crystal  space group  theory  remark  result
cubic LiF (100)/TiO2 (112) [I41/amd] heterointerface  -  r2SCAN+rVV10 with HSE06 band edges  -  valence band offset of the film with respect to the substrate -1.94 eV; conduction band offset of the film with respect to the substrate 6.32 eV
R-3 NaBiO3(0001) on R-3 La4Ti3O12(0001)  -  r2SCAN+rVV10  -  separation work 1.42 J/m2; closest atomic contact across the interface 2.29 Å; interfacial dipole energy -1.04 eV
Al7 Nd3 Pt2  #166  r²SCAN  4f moments left out  net spin moment 0.0 μB/atom
P21/m V2O5(001) on I41/a SrAu2O4(100)  -  r2SCAN+rVV10  -  separation work 0.752 J/m2; closest atomic contact across the interface 2.01 Å; interfacial dipole energy 0.892 eV